Calculated properties

MS1 gives a nickel-for-gold substitution (Ni_Au) in CaAu2Al in P6_3/mmc (Ni doping level: 6.25%) a D(E) averaged from about 0.4 eV below to about 0.4 eV above E_F of 0.385 states/eV per atom.